Formula; Symmetry; Case; Theory; Remark; Result
adsorbate-free Mo (110) facet; -; "F atom (bonded to C, and to Mo of the surface; one of 2 alike) of intact adsorbed CF3, coverage 0.89 per nm²"; r²SCAN on r²SCAN+rVV10 geometries; -; "Q_Bader of F (ground state) -0.67 e; QTAIM charge of F in the presence of the core hole, including the hole's charge -0.01 e; gain in QTAIM electron population of the adsorbate due to the core hole (exaggerates the charge transfer) 0.44"
amorphous ternary oxide containing gallium and zinc in a mole ratio of 1 to 2; -; "Zn atom (bonded to 4 O; 3.24 Å from the defect) at an O vacancy with one H 4.0 Å away (charge -1; as H on metal; the missing O was bonded to 1 Ga and 2 Zn; the metals nearest to the vacant site are Zn at 1.4 Å, Zn at 1.7 Å, Ga at 2.1 Å, Ga at 3.1 Å and Zn at 3.2 Å)"; DFT (r2SCAN); "such values missed their lab check; a learned potential made the glass; metals trap two of the electrons, and in HSE06 such forms are almost never as stable as charge +1"; "nuclear quadrupole coupling constant C_Q of ⁶⁷Zn -21.7 MHz; asymmetry parameter of the nuclear quadrupole interaction 0.80"
monoclinic O₂Zr; P2₁/c; Cl_O-Hᵢ pair, charge -1, spin 1/2, on the O site with 3 Zr at a mean 2.09 Å, about C1 symmetry, nucleus: Zr with 6 O at 2.04 to 2.38 Å, 1 H at 2.11 Å and 1 Cl at 2.73 Å, 3.56 Å from the atom with the most spin; PBEsol on HSE06 geometries; "hardly checked against measurements for such a metal; the orbital term is left out, and may be large; the isotropic part lacks core polarization"; b(⁹¹Zr) (axial hf coupling, A∥ = a + 2b) 1.17 MHz
diffusion of La through the fcc Rh lattice; -; -; DFT (r2SCAN); this method missed its lab check; Em of the La–vacancy complex on Rh sites 2.06 eV
H-passivated 4H-SiC(0001) with one H per top-layer Si atom; -; "band of the symmetric N-C stretch of CH3 bonded to N (mixed with the rock of CH3 bonded to N; 3 modes per cell) at the reacting site after the step Si-H* + Hf(NMe2)4 → Si-Hf(NMe2)3* + HNMe2, 1.0 nm² cell"; DFT-PBEsol; the product may have lower forms; mean length of the bonds involved in the stretch 1.447 angstrom
K atom occupying an Ta site in amorphous Ru₃₇Ta₃₇N₂₆; -; mean over sites; RPBE on r²SCAN geometries; "not checked against measurements; a learned potential made the glass; some hops differ from the host atom's; only 2 sites gave a value; sites were chosen for an easy hop of the host's atom"; Eb(solute–V_Ta), neighbouring pair, positive for attraction 0.16 eV
H_fcc/Ru(0001) at θ_H = 1; -; "C atom (in C9H24NO3Si, which has no bond to the surface; bonded to 2 H, O and C; 4.1 Å above the adsorbate-free surface's top heavy atom; one of 2 alike) of reacted (3-aminopropyl)triethoxysilane (turned into C9H24NO3Si (with H from the slab, with no bond to the surface)), coverage 0.63 per nm²"; r²SCAN ΔSCF on r²SCAN+rVV10 geometries; "not checked against measurements; other products may be lower; the hole is probably overscreened in this small cell"; core-level C 1s binding-energy shift (relative to C bonded to 2 H, O and C in gaseous APTES, after adding the adsorbate-free surface's work function) 0.33 eV
inverse spinel O₄SnZn₂; P4₁22; Ce_Sn; DFT (r2SCAN); -; "Ce–O nearest-neighbour bond length for charge 0 2.15 angstrom; displacement of Ce from the lattice site in charge state 0 0.13 angstrom"
regular Si-O bond near the interface of monoclinic HfO₂(001) on amorphous SiO₂; -; 0.6 Å into the amorphous SiO2 from interface 1, total charge 0, reaction: Si-O + HF → Si-F + H-O; r²SCAN + harmonic transition-state theory; "one path at one site in one model; the bonds that change differ from those named; an end point may not be fully relaxed; only H's modes are counted, with one too many at the saddle; no tunnelling; not checked against measurements"; "KIE (kH/kD) of the forward reaction at 125 °C 1.5; KIE (kH/kD) of the forward reaction at 400 °C 1.3"
Si–Si scission by aqueous N(CH₃)₄⁺/OH⁻ in SiH(SiH₃)F-SiH₃ (Si cluster model); -; 3 further explicit waters, etchant at 1 mol/L, its parts already together, associative path; ωB97M-V/C-PCM//B3LYP-D4; this method missed its lab check; "ΔG(separated reactants → reactant complex) at 25 °C 34.2 kJ/mol; free energy of the adduct intermediate relative to the isolated reactants at 25 °C -31.6 kJ/mol; TS2 free energy referenced to the infinitely separated reactants (Si–Si bond rupture and H transfer, 25 °C) -6.7 kJ/mol; relative free energy of the product complex (PC) at 25 °C, with the sum of the isolated reactants set to zero -130.4 kJ/mol"
HfO₂-on-silicon system with (001) substrate orientation; -; "Si atom (bonded to 1 O at 1.66 Å, 1 N at 1.73 Å and 2 Si at 2.33 to 2.37 Å; bonded to the added N; 0.6 Å into the Si from the interface) at a Si dangling bond (backed by two Si and one O) with added NH2 (charge 0; 0.4 Å into the amorphous HfO2 from the interface) in a stack"; HSE06 ΔSCF; "atoms' shifts narrowly missed their lab check; one small model of the interface; the frozen core made Si's shifts 12% too large in test molecules"; Si 2p BE shift (zero at the mean line inside defect-free Si) 1.39 eV
free-standing 1H-WSe₂ monolayer with one top-face Se monovacancy and a single H atom on the sheet; -; at the transition state for passing through; rev-vdW-DF2 on r²SCAN+rVV10 geometries; the highest hop lies on one face, not in the crossing; total spin magnetic moment 1 μ_B
InAl3As4; P-43m; Be on In's site, an ordered alloy; hybrid DFT (HSE06); not checked against measurements; "highest stable charge state 0.00 e; lowest charge state that is stable -1 e"
Si₀.₅Ge₀.₅(100)-(2×1):H (one H per dimer atom); -; etch step Cl2(g) → Cl (on a further Ge) + Cl (on a further Si), with the surface's Si-Ge parted (the first reaction of Cl2 near the Ge-Si back bond of (*Ge)(*Si)(*SiH)GeH), at a site with one Ge that starts bonded to H at 1.54, Si at 2.40, Si at 2.46 and Ge at 2.44 Å, 1.22 nm² cell; HSE06-D3(BJ)//r²SCAN+rVV10; "r2SCAN+rVV10 missed its lab check on barriers; another bond may react more easily; one random arrangement of the alloy"; "E(TS) − E(adsorbed reactants) 0.56 eV; energy of the transition state with respect to the infinitely separated reactants 0.28 eV; Ea (reverse) 3.43 eV; overall energy barrier (largest rise from any state to a later one) 0.56 eV"
MoP; P6̄m2; Cd dissolved, rich limits set by the pure elements or spontaneous vacancies, ignoring other compounds; optB86b-vdW on r²SCAN geometries; the same calculation in r2SCAN missed its lab check; "equilibrium activation energy for diffusion by the P vacancy mechanism, relative to its most stable site (Mo-rich limit) 3.52 eV; equilibrium activation energy Q for diffusion via P vacancies in the P-rich limit, measured from its lowest-energy site 6.41 eV"
CuCl(110) facet; -; reaction Cu* + Cl* + Hhfac(g) → Cu vacancy + Cu(hfac)(g) + HCl(g) at a top Cu atom (originally bonded to 3 Cl), 1.60 nm² cell; ωB97M-V//r²SCAN+rVV10; "r2SCAN+rVV10 missed its lab check on which materials etch; the whole slab distorted, so it may not be the real surface"; energy change of the overall reaction per etched atom 2.79 eV
regular network Si-O bond near the interface of a-SiO₂ with an a-Al₂O₃ overlayer; -; 0.4 Å into the amorphous Al2O3 from interface 1, total charge 0, reaction: Si-O + HF → Si-F + H-O; HISS + transition-state theory with a kT/h prefactor; "one path at one site in one model; an end point may not be fully relaxed; not checked against measurements"; "log10 of the backward rate constant in s⁻¹, including ZPE correction, at 125 °C 2.2; log10 of the backward rate constant in s⁻¹, including ZPE correction, at 400 °C 6.8"
reactant complex of the gas-phase abstraction Cu(P(CH3)3)Cp + OH → Cu(P(CH2)(CH3)2)Cp + H2O; -; doublet; ωB97X-D3(BJ); -; "C–H distance (bond broken in the reaction) 1.10 angstrom; Mayer bond order of the C–H bond broken in the reaction 0.93; d(O–H) for the bond formed by the reaction 2.59 angstrom; Mayer bond order of the O–H bond formed in the reaction 0.00"
fluorite CaF₂; -; Va_Ca-mediated Zn_Ca diffusion, path: the lowest for long-range travel, charge -2; DFT (r2SCAN); "a rival form or path lies close; it may have changed its form; not checked against measurements"; activation energy for migration in the most favorable orientation, (001) biaxial strain of -2% 1.779 eV
zinc-blende ZnSe; F-43m; Al on Zn's site next to interstitial H, charge 0, atom: Al with 1 H at 1.62 Å and 4 Se at 2.44 to 2.79 Å, part of the defect; HSE06 ΔSCF on r²SCAN geometries; such values missed their lab check, which had only other elements; Al 2p core-level binding energy shift relative to substitutional Al on the Zn site in charge state +1 -1.07 eV
HfO₄Zr; Pc; Y_Hf, polar orthorhombic phase, Hf and Zr in alternate (001) planes, charge +1, spin 1, about C1 symmetry, nucleus: Y with 7 O at 2.15 to 2.40 Å, part of the defect, 4.63 Å from the atom with the most spin; DD-PBE0 on HSE06 geometries; "a lower, rearranged state exists; the defect's images may have set the spin's place"; integrated spin magnetization in the atom's Voronoi volume 0.003 electrons
(101) surface of α-cristobalite SiO₂ bearing 2.4 trimethylsiloxy and 2.4 OH groups per square nanometer; -; "O atom (in a molecule with no bond to the surface; bonded to C and Si; one of 3 alike) of intact adsorbed (3-aminopropyl)triethoxysilane, coverage 0.61 per nm²"; HSE06 ΔSCF on r²SCAN+rVV10 geometries; "not checked against measurements; one of several forms of this termination"; core-level O 1s binding-energy shift (relative to O bonded to C and Si in gaseous APTES) -0.30 eV
8-formula-unit SrTiO₃ perovskite supercell with 4 Ca substituted for Sr and 4 Hf for Ti; -; one quasi-random cell, stress-free, space group P1, pseudocubic axes a ≤ b ≤ c; DFT-PBEsol; "the same calculation in r2SCAN+rVV10 missed its lab check; the perovskite cell's tilts and polarity may come from its cation order; the cell is polar, so this may be a frozen ferroelectric's response; omits the quantum motion that keeps real SrTiO3 non-polar"; "soft-mode frequency along the a axis 114 cm⁻¹; soft phonon frequency for polarization along b 61 cm⁻¹; soft-mode frequency along the c axis 157 cm⁻¹; a-axis soft-mode contribution normalized to the a-axis ionic dielectric constant 0.11; soft-mode fraction of the ionic dielectric constant along b 0.15; ratio of the soft-mode dielectric strength to the ionic permittivity along c 0.07"
amorphous In-Ga-Zn oxide (In:Ga:Zn = 3:1:1); -; "Zn atom (bonded to 4 O; 3.11 Å from the defect) at interstitial H (charge -1; as a hydroxyl; nearest metals Ga at 2.4 Å, In at 2.5 Å, In at 2.6 Å, Ga at 2.9 Å and In at 3.1 Å)"; DFT (r2SCAN); "such values missed their lab check; a learned potential made the glass; it may ionize in a larger cell; metals trap two of the electrons, and in HSE06 such forms are almost never as stable as charge +1; includes a lasting rearrangement of the glass"; "nuclear quadrupole coupling constant C_Q of ⁶⁷Zn 19.2 MHz; asymmetry parameter of the nuclear quadrupole interaction 0.75"
splitting of the Ge-Ge bond by aqueous F⁻ in the GeH₂(GeH₃)-GeH₃ cluster representing germanium; -; 6 further explicit waters, etchant at 1 mol/L, direct path with no adduct; r²SCAN-D4/SMD//B3LYP-D4; "this method missed its lab check; no saddle was found, so a constrained structure stands in for it; in ωB97M-V/SMD it lies below a neighboring minimum, so is no barrier from that side"; ΔG(TS1) vs. separated reactants (Ge-F forms, Ge-Ge breaks, 25 °C) 134.7 kJ/mol
(001)-oriented polar orthorhombic ZrO₂ (space group Pca2_1) between short-circuited (110)-oriented molybdenum electrodes; -; 8 cation planes thick, bcc Mo strained to fit the film, abrupt single-domain model, polarization counted from cubic fluorite, with 1/2 H added for each outermost cation at its top interface, polarized away from the top interface, at the interface that the polarization points away from; r²SCAN+rVV10; not checked against measurements; maximum height of the film's O atoms above its outermost cation plane 1.41 angstrom
amorphous In-Ga-Zn-O (In:Ga:Zn = 1:2:1); -; "Ga atom (with a share of the trapped electrons; neighbours O at 1.89, 1.95 and 1.96 Å; nearest metal Ga at 2.49 Å; 2.61 Å from the defect) at interstitial H (charge -1; as a hydroxyl; nearest metals Zn at 2.3 Å, Ga at 2.6 Å, In at 2.7 Å, In at 2.7 Å and In at 2.8 Å)"; HSE06 on r²SCAN geometries; "such values missed their lab check; a learned potential made the glass; metals trap two of the electrons, and in HSE06 such forms are almost never as stable as charge +1; includes a lasting rearrangement of the glass"; "nuclear quadrupole coupling constant C_Q of ⁷¹Ga -27.3 MHz; asymmetry parameter of the nuclear quadrupole interaction 0.68"
bare GaN(10-10); -; ordered monolayer of the thiol C7H8S (R-SH → RS* + H*, R = benzyl, H* on a surface anion), 3.04 molecules per nm², 1 per cell; BEEF-vdW on rev-vdW-DF2 geometries; "this kind of calculation missed its lab check; such changes were mostly too negative"; WF shift vs. uncoated substrate (flat-band vacuum-level step) -1.03 eV
B4 OZn; -; N_O-Si_Zn pair, charge +1, Cs symmetry, local vibrational mode: the 2nd highest of 10; PBEsol at r²SCAN's lattice; its lab check passed, but had no case like this; harmonic wavenumber 746 cm⁻¹
monoclinic HfO₂; -; W_Hf-Y_Hf pair, charge -1, spin 1, about C1 symmetry; DD-PBE0 on HSE06 geometries; -; "sum of Hf atomic spin populations 0.07 electrons; sum of O atomic spin populations 0.44 electrons; sum of W atomic spin populations 1.49 electrons; sum of Y atomic spin populations 0.00 electrons"
gas-phase protolysis TaH3Cp2 + CH3OH → TaH3(CH3O)Cp + CpH; -; -; r²SCAN-D4//ωB97X-D3(BJ); the same calculation in ωB97M-V missed its lab check on activation energies; ΔH‡ (298 K, singlet path, vs. separated reactants) 111.0 kJ/mol
A-type La₂O₃; -; Co_La; DD-RSH-CAM; this method missed its lab check on levels; "E_ZPL (electron capture, initial charge 0) 3.53 eV; relaxation energy for electron capture in charge state 0 1.47 eV; average phonon energy ⟨ħω⟩ for electron trapping at a defect of charge 0 72 meV; lower limit on the Huang–Rhys factor for electron capture by a center of charge 0 20.3; classical electron capture barrier for charge state 0 0.72 eV; vertical emission energy for radiative electron capture by the 0 state 2.06 eV"